Simulation summary

An In atom (with a share of the trapped electrons; neighbours O at 2.10, 2.17, 2.20 and 2.34 Å; nearest metal In at 2.80 Å; 3.9 Å from the defect) at interstitial H (charge -1; as a hydroxyl; nearest metals Zn at 2.5 Å, In at 2.7 Å, Ga at 2.9 Å, In at 3.0 Å and In at 3.0 Å) in amorphous InGaZnO4 (cooled at 270 K/ps) was studied in r2SCAN meta-GGA (remark: such values missed their lab check, which had only other elements; a learned potential made the glass; it may ionize in a larger cell; metals trap two of the electrons, and in HSE06 such forms are almost never as stable as charge +1), where its quadrupole coupling C_Q of ¹¹⁵In equals 319 MHz and its field-gradient asymmetry η equals 0.78.
Within r2SCAN meta-GGA, an In atom (bonded to 6 O at 2.08 to 2.50 Å) in a-In₂O₃ (defect-free, melt-quenched sample 1) (remark: such values missed their lab check, which had only other elements; a learned potential made the glass) is found to have a quadrupole coupling C_Q of ¹¹⁵In of 198 MHz and a field-gradient asymmetry η of 0.41.
An In atom (bonded to 6 O at 2.08 to 2.29 Å) in amorphous indium gallium zinc oxide with an atomic ratio of In:Ga:Zn = 4:2:3 (defect-free, melt-quenched sample 5) was studied in LAK on r²SCAN geometries (remark: such values missed their lab check, which had only other elements; a learned potential made the glass), where its quadrupole coupling C_Q of ¹¹⁵In equals -256 MHz.